First-principles data

Crystal & Space group & System & Functional & Result \\
\hline
NiGaGe & F-43m & (100) surface, no spin & r2SCAN & γ$_{surf}$ 1.49 J/m^2 \\
Al$_3$LaO$_{12}$Sn$_2$Sr$_2$ & I4$_1$/acd, tetragonal & - & r2SCAN+rVV10 & ΔE$_f$ -3.03 eV/atom \\
ZrNi4Si2 & P42/mnm & (111) surface, no spin & r2SCAN & γ$_{surf}$ 2.35 J/m^2 \\
As$_{15}$F$_{80}$N & P$\bar{6}$m2, hexagonal & - & rev-vdW-DF2 & total magnetic moment per atom 0.00 Bohr magnetons per atom \\